According to DFT (r2SCAN), trigonal SnRh₃Mg₂ (space group P3̄m1) has an average QTAIM charge of Mg of 1.60 e, an average QTAIM charge of Rh of -1.25 e and an average QTAIM charge of Sn of 0.55 e.

At the DFT (r2SCAN) level, CuRhSe2 (space group P21/m) shows an average QTAIM charge of Cu of 0.30 e, an average QTAIM charge of Rh of 0.37 e and an average QTAIM charge of Se of -0.34 e.

At the DFT (r2SCAN) level, tetragonal BiCu₄Sr₂As₃ (space group P4̄m2) shows an average QTAIM charge of Sr of 1.42 e, an average QTAIM charge of Cu of 0.00 e, an average QTAIM charge of Bi of -0.11 e and an average QTAIM charge of As of -0.91 e.

According to DFT (r2SCAN), tetragonal GaV₂Ta (space group P4/mmm) has an average QTAIM charge of Ta of -0.13 e, an average QTAIM charge of V of 0.47 e and an average QTAIM charge of Ga of -0.81 e.

At the DFT (r2SCAN) level, orthorhombic Al₅Ni₂Ca (space group Immm) shows an average QTAIM charge of Ca of 1.39 e, an average QTAIM charge of Ni of -3.67 e and an average QTAIM charge of Al of 1.19 e.

According to r²SCAN+U, tetragonal NiYSrO₄ (space group I4mm) has an average QTAIM charge of Sr of 1.58 e, an average QTAIM charge of Y of 2.22 e, an average QTAIM charge of Ni of 1.42 e and an average QTAIM charge of O of -1.30 e.

According to r²SCAN+rVV10, monoclinic Sm₂CeCs₂S₆ (space group C2/m) has an average QTAIM charge of Cs of 0.82 e, an average QTAIM charge of Ce of 1.98 e, an average QTAIM charge of Sm of 1.95 e and an average QTAIM charge of S of -1.25 e.

According to DFT (r2SCAN), β-NaVO3 (space group Pnma) has an average QTAIM charge of Na of 0.90 e, an average QTAIM charge of V of 2.28 e and an average QTAIM charge of O of -1.06 e.

At the DFT (r2SCAN) level, MoNiAs (space group Pnma) shows an average QTAIM charge of Mo of 0.70 e, an average QTAIM charge of Ni of -0.07 e and an average QTAIM charge of As of -0.63 e.

At the DFT (r2SCAN) level, tetragonal Ni₂Y₅Sb (space group I4/mcm) shows an average QTAIM charge of Y of 1.32 e, an average QTAIM charge of Ni of -2.13 e and an average QTAIM charge of Sb of -2.21 e.

At the DFT (r2SCAN) level, tetragonal Al₄Co₅Sc (space group P4/mmm) shows an average QTAIM charge of Sc of 1.40 e, an average QTAIM charge of Co of -1.82 e and an average QTAIM charge of Al of 1.92 e.

At the r²SCAN+U level, triclinic BaCu₃V₂O₁₀H₂ (space group P1̄) shows an average QTAIM charge of Ba of 1.69 e, an average QTAIM charge of Cu of 1.29 e, an average QTAIM charge of V of 2.27 e, an average QTAIM charge of O of -1.14 e and an average QTAIM charge of H of 0.66 e.

At the r²SCAN+rVV10 level, orthorhombic SnIn₄Se₇ (space group Pmn2₁) shows an average QTAIM charge of In of 1.11 e, an average QTAIM charge of Sn of 0.93 e and an average QTAIM charge of Se of -0.77 e.

At the DFT (r2SCAN) level, orthorhombic TiOF₂ (titanyl fluoride) (space group C222₁) shows an average QTAIM charge of Ti of 2.44 e, an average QTAIM charge of O of -1.01 e and an average QTAIM charge of F of -0.71 e.

At the r²SCAN+rVV10 level, cubic La₄AsS₃ (space group Pm3̄m) shows an average QTAIM charge of La of 1.60 e, an average QTAIM charge of As of -1.80 e and an average QTAIM charge of S of -1.54 e.

At the DFT (r2SCAN) level, tetragonal Ru₂DyGe₂ (space group I4/mmm) shows an average QTAIM charge of Dy of 1.71 e, an average QTAIM charge of Ru of -0.66 e and an average QTAIM charge of Ge of -0.19 e.